First-principles data

compound, symmetry, system, functional, remark, result
Sb3AsTe6, No. 8, -, r2SCAN+D4, -, barrier to sliding 2.23 meV/Å²
yttrium silver telluride (Y2AgTe), No. 166, -, r2SCAN+rVV10, -, volume 27.8 Å³ per atom
thulium silver tungsten oxide (TmAgW2O8), No. 13, -, DFT-r2SCAN, -, shear modulus 38 GPa; Young's modulus 102 GPa
Ca(SH)Br, No. 186, -, r2SCAN+rVV10, -, volume 24.3 Å³ per atom
SrLaMnNbO6, No. 7, -, DFT-HSE06, -, energy of formation -2.96 eV per atom
Au32TeS15(110) slab, No. 215, -, DFT-r2SCAN, perhaps lowered by a distortion, surface energy 0.49 J/m²
Hf2NbC2, C2/c, dilute Sn solute, DFT-PBEsol, -, heat of solution of Sn on Hf's site 3.66 eV; heat of solution of Sn on Hf's site at saturation 4.73 eV; change of volume by one atom of Sn on Hf's site 0.5 Å³
Cu2InGaTe2Se2, No. 5, S interstitial, "r2SCAN+rVV10, against HSE06's band edges", -, "defect's acceptor level, above the valence-band top 0.94 eV; defect's deepest level, from the nearer band edge 0.03 eV"
cesium mercury oxide (Cs2HgO2), No. 139, -, DFT-r2SCAN, -, net moment 0.00 μB per atom
NaCaYCdF8, No. 47, -, DFT-r2SCAN, -, net moment 0.00 μB per atom
Ba2GeS4, Pnma, -, DFT-r2SCAN, -, shear modulus 12 GPa; Young's modulus 32 GPa
palladium gallium silicide (Pd4GaSi), No. 26, -, DFT-r2SCAN, -, net moment 0.00 μB per atom
Hf2MoIn, P4/mmm, (001) surface, RPBE, -, adsorption energy of H by RPBE -0.643 eV
strontium vanadium oxide (SrV3O9), No. 20, (010) slab, DFT-r2SCAN, -, adsorption energy of H2O on a metal or metalloid ion -0.85 eV; adsorption energy of CO on a metal or metalloid ion -0.29 eV; adsorption energy of CO on a metal or metalloid ion less that of H2O 0.56 eV
cerium platinum silicide (CePt2Si2), No. 129, (100) slab, DFT-r2SCAN, -, surface energy 1.34 J/m²
Ca4Zr3O10, Pbca, -, DFT-r2SCAN, -, net moment 0.00 μB per atom